Cr3C (Pnma, No. 62), (010) face, 16.5 Å slab; r²SCAN; WF: 4.2 eV
RhPt2Bi4 (C2/m, No. 12), (001) face, 18.2 Å slab; r2SCAN+D3(BJ)-ATM; WF: 4.3 eV